When the (Si_Ga + Mg_Ga) complex in GaN (charge 0, C1 symmetry, local vibrational mode: the 3rd highest of 9, mainly a stretch of N-Si) is calculated with r²SCAN (remark: may lie within the host's longitudinal optical band), the fractional contribution to the mode's kinetic energy from the larger contributor of 2 nitrogen atoms 1.79 Å from the defect's silicon is 0.55, the fraction of the mode's kinetic energy localized on the defect's Si atom is 0.17 and the fraction of the mode's kinetic energy on an N atom 1.79 Å from the defect's Si (smaller fraction of 2 such atoms) is 0.04.